Computed values

With ωB97M-V//r2SCAN+rVV10, we obtain for WCl$_{6}$ adsorbed on the α-cristobalite SiO$_{2}$ (101) surface with 2.4 OSiMe3 nm⁻² and 2.4 OH nm⁻² (molecular adsorption, coverage 0.61 nm⁻²) (remark: not checked against measurements; one of several forms of this termination) an energy of adsorption, negative when adsorption is favorable of -0.54 eV.